Simulation summary

Within PBEsol ΔSCF on r2SCAN+rVV10 geometries, a surface Hf atom (bonded to 6 O, and to O of the adsorbate; 1.9 Å below the adsorbate-free surface's top heavy atom; one of 2 alike) beside the adsorbed product of the step W(CO)6 → W(CO)5* + CO on hydroxylated monoclinic HfO2(-111), with 2.3 terminal OH and 2.3 bridging OH per nm² (coverage 0.76 per nm²) (remark: its lab check passed, but had no case like this; the product may have lower forms; less sure for a transition metal in a compound) is found to have a Hf 4f7/2 CLS relative to the substrate component of 0.16 eV.